{"compound": "Cs2SeBrF6", "space_group": "Fm-3m", "method": "PBEsol", "cell volume per atom [Å³/atom]": 22.1}